Computed values

## CoIrNiSi6 in No. 156
HSE06 hybrid DFT results
remark: doubtful: it includes the strain energy of another functional's geometry
formation energy from the elements: -0.44 eV per atom